{"formula": "orthorhombic UBiBaKO7", "sg": "Imma", "case": "temperature: 900, bands: hse06, doping: 19", "xc": "Boltzmann transport at a constant relaxation time (r2SCAN's bands fitted to HSE06's, with spin-orbit coupling)", "Seebeck coefficient at 900 K and an electron concentration of 10¹⁹ cm⁻³ in the constant relaxation time approximation [μV K⁻¹]": -572, "electron inertial (conductivity) effective mass at 900 K for n = 10¹⁹ cm⁻³ [m_0]": 2.02, "n-type complexity factor N_v*K* at 900 K and n = 10¹⁹ cm⁻³": 1.7, "maximum n-type power factor at 900 K (τ = 10 fs) [μW/(cm K²)]": 42.8, "n-type PF_max (best axis, 900 K, τ = 10 fs) [μW/(cm K²)]": 125.9, "n-type power factor anisotropy at 900 K (best-axis peak over worst-axis value at the same doping)": 115.4}
{"formula": "tetragonal MgAg2GeTe4", "sg": "I-42m", "case": "temperature: 900, bands: hse06, doping: 19", "xc": "Boltzmann transport at a constant relaxation time (r2SCAN's bands fitted to HSE06's, with spin-orbit coupling)", "Seebeck coefficient at 900 K and an electron concentration of 10¹⁹ cm⁻³ in the constant relaxation time approximation [μV K⁻¹]": -334, "electron inertial (conductivity) effective mass at 900 K for n = 10¹⁹ cm⁻³ [m_0]": 0.38, "n-type complexity factor N_v*K* at 900 K and n = 10¹⁹ cm⁻³": 1.3, "maximum n-type power factor at 900 K (τ = 10 fs) [μW/(cm K²)]": 24.3, "n-type PF_max (best axis, 900 K, τ = 10 fs) [μW/(cm K²)]": 34.6, "n-type power factor anisotropy at 900 K (best-axis peak over worst-axis value at the same doping)": 6.4}
{"formula": "trigonal TiZnCu2Te4", "sg": "P31", "case": "temperature: 900, doping: 19", "xc": "a constant relaxation time in r2SCAN with spin-orbit coupling", "Seebeck coefficient at 900 K and an electron concentration of 10¹⁹ cm⁻³ in the constant relaxation time approximation [μV K⁻¹]": -554, "S (p = 10¹⁹ cm⁻³, T = 900 K, constant τ) [μV K⁻¹]": 526}
{"formula": "tetragonal Ga3AgSb2Te2", "sg": "P-4m2", "case": "temperature: 900, bands: hse06, doping: 19", "xc": "Boltzmann transport at a constant relaxation time (r2SCAN's bands fitted to HSE06's, with spin-orbit coupling)", "Seebeck coefficient at 900 K and an electron concentration of 10¹⁹ cm⁻³ in the constant relaxation time approximation [μV K⁻¹]": -252, "electron inertial (conductivity) effective mass at 900 K for n = 10¹⁹ cm⁻³ [m_0]": 0.15, "n-type complexity factor N_v*K* at 900 K and n = 10¹⁹ cm⁻³": 1.9, "maximum n-type power factor at 900 K (τ = 10 fs) [μW/(cm K²)]": 37.8, "n-type PF_max (best axis, 900 K, τ = 10 fs) [μW/(cm K²)]": 51.2, "n-type power factor anisotropy at 900 K (best-axis peak over worst-axis value at the same doping)": 3.8}
{"formula": "tetragonal AlZn2NaTe4", "sg": "I-42m", "case": "temperature: 900, bands: hse06, doping: 19", "xc": "Boltzmann transport at a constant relaxation time (r2SCAN's bands fitted to HSE06's, with spin-orbit coupling)", "Seebeck coefficient at 900 K and an electron concentration of 10¹⁹ cm⁻³ in the constant relaxation time approximation [μV K⁻¹]": -231, "electron inertial (conductivity) effective mass at 900 K for n = 10¹⁹ cm⁻³ [m_0]": 0.21, "n-type complexity factor N_v*K* at 900 K and n = 10¹⁹ cm⁻³": 0.9, "maximum n-type power factor at 900 K (τ = 10 fs) [μW/(cm K²)]": 19.7, "n-type PF_max (best axis, 900 K, τ = 10 fs) [μW/(cm K²)]": 26.1, "n-type power factor anisotropy at 900 K (best-axis peak over worst-axis value at the same doping)": 2.2}
{"formula": "Zr2Ni2InBi", "sg": "I-42d", "case": "temperature: 900, bands: hse06, doping: 19", "xc": "Boltzmann transport at a constant relaxation time (r2SCAN's bands fitted to HSE06's, with spin-orbit coupling)", "Seebeck coefficient at 900 K and an electron concentration of 10¹⁹ cm⁻³ in the constant relaxation time approximation [μV K⁻¹]": -254, "electron inertial (conductivity) effective mass at 900 K for n = 10¹⁹ cm⁻³ [m_0]": 0.53, "n-type complexity factor N_v*K* at 900 K and n = 10¹⁹ cm⁻³": 3.6, "maximum n-type power factor at 900 K (τ = 10 fs) [μW/(cm K²)]": 52.1, "n-type PF_max (best axis, 900 K, τ = 10 fs) [μW/(cm K²)]": 55.2, "n-type power factor anisotropy at 900 K (best-axis peak over worst-axis value at the same doping)": 1.2}
{"formula": "Cu6TaNbTe8", "sg": "F-43m", "case": "temperature: 900, bands: hse06, doping: 19", "xc": "Boltzmann transport at a constant relaxation time (r2SCAN's bands fitted to HSE06's, with spin-orbit coupling)", "Seebeck coefficient at 900 K and an electron concentration of 10¹⁹ cm⁻³ in the constant relaxation time approximation [μV K⁻¹]": -520, "electron inertial (conductivity) effective mass at 900 K for n = 10¹⁹ cm⁻³ [m_0]": 1.80, "n-type complexity factor N_v*K* at 900 K and n = 10¹⁹ cm⁻³": 1.1, "maximum n-type power factor at 900 K (τ = 10 fs) [μW/(cm K²)]": 23.7, "n-type PF_max (best axis, 900 K, τ = 10 fs) [μW/(cm K²)]": 23.7, "n-type power factor anisotropy at 900 K (best-axis peak over worst-axis value at the same doping)": 1.0}